DFT results

HSE12s gives Mn3HgTe4 (space group P1) (+3% uniaxial strain along [010], other dimensions held) a theoretical VBM–CBM gap of 1.82 eV.